DFT results

Compound, Symmetry, Method, Result
Zr6Sb2P, P-62m, r²SCAN, Fermi-level density of states g(EF) in the presence of SOC 0.89 per eV per atom
Y6C3Te2, C2/m, r²SCAN, Fermi-level density of states g(EF) in the presence of SOC 0.30 per eV per atom
Fe6Pd5Au, Immm, r²SCAN, Fermi-level density of states g(EF) in the presence of SOC 0.59 per eV per atom
Ti2Ir3In2, R-3m, r²SCAN, Fermi-level density of states g(EF) in the presence of SOC 0.38 per eV per atom
Sc6WTe2, P-62m, r²SCAN, Fermi-level density of states g(EF) in the presence of SOC 0.81 per eV per atom
MnCuAu2, Pmmn, r²SCAN, Fermi-level density of states g(EF) in the presence of SOC 0.36 per eV per atom
AuIn2Se, Cmc2_1, r2SCAN+rVV10, Fermi-level density of states g(EF) in the presence of SOC 0.16 per eV per atom
La4SiBiTe2, P2/m, r2SCAN+rVV10, Fermi-level density of states g(EF) in the presence of SOC 0.31 per eV per atom
Mg6IrZn12, R-3, r²SCAN, Fermi-level density of states g(EF) in the presence of SOC 0.29 per eV per atom; atomisation energy per atom including spin-orbit effects 1.94 eV/atom
YNi4Au3O12, Im-3, r2SCAN+U, Fermi-level density of states g(EF) in the presence of SOC 0.18 per eV per atom
Zr4SnS8, R-3m, r²SCAN, Fermi-level density of states g(EF) in the presence of SOC 0.40 per eV per atom
Au3GaSn, C2/m, r²SCAN, Fermi-level density of states g(EF) in the presence of SOC 0.32 per eV per atom
ThCoGeN, P4/nmm, r²SCAN, Fermi-level density of states g(EF) in the presence of SOC 0.29 per eV per atom
TaWCr2, Fm-3m, r²SCAN, Fermi-level density of states g(EF) in the presence of SOC 0.53 per eV per atom; atomisation energy per atom including spin-orbit effects 5.44 eV/atom
Ac3V2N6, I4/mmm, r²SCAN, Fermi-level density of states g(EF) in the presence of SOC 0.23 per eV per atom
Nb3WSe2S6, Imm2, r2SCAN+rVV10, Fermi-level density of states g(EF) in the presence of SOC 0.30 per eV per atom